First-principles data

* TaLaBa2O6 [C2/m, #12], Ba antisite on the La site (Ba_La), under the most favorable growth conditions for the defect: r2SCAN with HSE06 band edges defect formation energy E^f for a mid-gap Fermi level -0.36 eV
* C3H4LiN7O [P-1, #2], evaluated at temperature T = 300 K: r2SCAN+rVV10 lattice thermal conductivity along the a axis within a single 100 nm grain 3.5 W m-1 K-1, intragranular κ_lat along the c axis (grain size 100 nm) 3.4 W m-1 K-1
* Rh6Ti5Zr [Cmmm, #65]: r2SCAN + SOC magnetic anisotropy energy density 0.0014 MJ/m³, E_MAE 0.0008 meV per magnetic atom
* Ir4Ba3Ge4 [I-43m, #217]: r²SCAN Vzz at the Ir nucleus -2.66 ×10²¹ V/m², EFG asymmetry (Ir) 0.00
* AlCrMo [I4mm, #107]: r2SCAN + SOC magnetic anisotropy energy density 0.11 MJ/m³, E_MAE 0.030 meV per magnetic atom
* Gd3NbO7(100) (Cmcm)/Sc2S3(001) (Fddd): r2SCAN+rVV10 potential step due to the interface dipole -3.24 eV
* ThICl [P21/m, #11]: r2SCAN+rVV10 total magnetic moment per atom 0.00 Bohr magnetons per atom
* Ca4SbPO [I4mm]: r2SCAN + SOC a-axis Seebeck coefficient αa (undoped, T = 600 K) -311 μV K⁻¹, undoped c-axis Seebeck coefficient at 600 K -464 μV K⁻¹
* Ca6AuIn3 [P21/m]: r²SCAN Vzz at the Au nucleus 12.1 ×10²¹ V/m², EFG asymmetry (Au) 0.23, magnitude of the Au quadrupole coupling constant 160 MHz, highest NQR transition frequency for Au 80.9 MHz
* CaCd2As2(0001) (P-3m1)/MgB4(100) (Pnma): r2SCAN+rVV10 with HSE06 band edges valence-band offset (CaCd2As2 minus MgB4) -0.86 eV, conduction-band offset (CaCd2As2 minus MgB4) -0.62 eV
* In2ZnAg2S5 [Cm, #8]: HSE06 + SOC thermopower S (undoped, T = 600 K) -656 μV K⁻¹
* Zr2NbMn9 [R-3m]: r2SCAN + SOC m_orb(Zr) for M ∥ a -0.008 μB, local orbital moment on Zr with [0.50 1 −0.02] as the spin quantisation axis -0.009 μB